HfZrVN3 (0 1 0) surface (space group Imm2, No. 44), t_film = 8.9 Å | mBEEF | magnetic moment per atom 0.37 μB per atom
OsInO4 (space group P21/c) | LDA | magnetic moment per atom 0.00 μB per atom
KTi3O6 (space group P21/m) | r2SCAN-L | magnetic moment per atom 0.10 μB per atom
lacunar spinel V4GaSe8 (0 0 1) surface (space group F-43m, No. 216), t_film = 5.0 Å | r2SCAN (remark: doubtful) | magnetic moment per atom 0.53 μB per atom